DFT results

ωB97X-D3(BJ) run on insertion channel of the gas-phase SiHCl + InF3 reaction leading to In(SiHClF)F2 finished: interatomic distance of the former In–F bond in the product = 3.38 angstrom, product Mayer bond order for the broken indium–fluorine bond = 0.00, length of the new indium–silicon bond in the reaction product = 2.52 angstrom, MBO of the newly formed In–Si bond in the product = 0.89, length of the new silicon–fluorine bond in the reaction product = 1.59 angstrom, MBO of the newly formed Si–F bond in the product = 1.13